[PBE+U] IrCoPt2O6 in Cmmm: maximum local spin moment = 2.740 Bohr magnetons
[PBE] Mn2SeTe in P-6m2, +1% biaxial strain in the (11-20) plane, other dimensions held: maximum local spin moment = 3.922 Bohr magnetons, strain energy = 1.012 meV per atom, mean in-plane stress σ_∥ (positive = tensile) = 1.232 GPa